[HSE06] Bi2O2Se (No. 139), uniaxial strain ε = +1% along [100]: calculated band gap = 1.0 eV